First-principles data

Calculations on the reaction Hf(NMe2)4 → Hf(NMe2)3* + NMe2* (dissociative adsorption) on bare β-Si<sub>3</sub>N<sub>4</sub>(0001) (1.50 nm² cell) with r²SCAN+rVV10 yield a change in zero-point energy on adsorption, before reaction of 0.09 eV. With r²SCAN ΔSCF on r²SCAN+rVV10 geometries, we obtain for an F atom (in C4F5; bonded to C; F-C 1.37 Å; one of 4 alike) of reacted hexafluorobutadiene (split into F (on Ir) and C4F5 (on Ir and O)) on (2×2) phase of fcc-site O on Ir(111) at 1/4 ML coverage (coverage 0.98 per nm²) (remark: its lab check passed, but had no case like this; other products may be lower) an E<sub>B</sub>(F 1s) (E<sub>F</sub> = 0, calibrated to one experimental line) of 685.14 eV. Calculations on single Li atom on free-standing monolayer 1H-MoS<sub>2</sub> with a single Mo vacancy (where it lands, in a periodic sheet of 80 atoms) with HSE06+rVV10 on r²SCAN+rVV10 geometries yield an E<sub>HOMO</sub> vs. vacuum level on the side with the atom of -5.81 eV and a LUMO energy relative to the vacuum level on the atom's side of -5.08 eV. Calculations on the reaction Si-N + H2O → Si-OH + H-N of one molecule with one Si-N bond in SiBCN glass (H atomic fraction 8%, model stoichiometry Si<sub>28</sub>B<sub>24</sub>N<sub>54</sub>C<sub>8</sub>H<sub>10</sub>) (at one 1.71 Å bond picked as typical, with the attacked Si bonded to 3 N and 1 C, and the leaving N to 1 H and 2 Si at angles of 114° and 128° to the bond) with r²SCAN+rVV10 (remark: barely checked against measurements; the glass is a bond-switching model; this glass's gap and easiest reactions may be those of defects; probably about 0.2 eV too low, to judge by coupled cluster on molecules; the attacked bond doesn't fully break) yield an energy of the activated complex relative to the free gas and the bare glass of 1.51 eV and a reaction barrier measured from the molecule's most stable state beside the bond of 2.20 eV. With r²SCAN+rVV10, we obtain for the removal of one surface atom as AlF3(g) on initially unpassivated aluminum (111) surface with fluorine adsorbed to an areal density of 3.6 atoms/nm² (0.83 nm² cell) (remark: not checked against measurements; a rebuilt layer, which a real surface needn't reach; an upper bound) a removal energy at the easiest site found, with any ligands taken from the surface of 1.59 eV. With ωB97M-V//ωB97X-D3(BJ), we obtain for gaseous Ta(NEt2)2⁺ (singlet, rearranged, cation of: bis(diethylamido)tantalum) (remark: a ground state's spin is unsure; spin-contaminated) a singlet-to-triplet electronic energy change of 0.09 eV. Calculations on an O vacancy (charge +1; the missing O was bonded to 2 In and 1 Ga; nearest metals In at 2.0 Å, In at 2.2 Å, Ga at 2.8 Å, Zn at 3.8 Å and Zn at 4.0 Å) in a-InGaZnO<sub>4</sub> (low density, 5.53 g/cc) with LAK on r²SCAN geometries (remark: not checked against measurements; a learned potential made the glass; this form is never the stable one in HSE06) yield a standard deviation of the full EPR spectrum due to In, Ga and H hyperfine splittings of 363.0 mT, a square root of the second central moment of the full EPR spectrum due to In, Ga and H hyperfine interactions without the nucleus contributing most of 58.3 mT and a spin participation ratio (as a fraction of a cell of about 170 atoms) of 0.042. With ωB97M-V/C-PCM//B3LYP-D4 with no outer waters, we obtain for the aqueous equilibrium [In(H2O)6]³⁺ + HS⁻ ⇌ [In(HS)(H2O)5]²⁺ + H2O (ligand, in any protonation state: sulfide) (remark: the same calculation in ωB97M-V/SMD missed its lab check) a base-10 logarithm of the binding constant K at 25 °C of 25.6.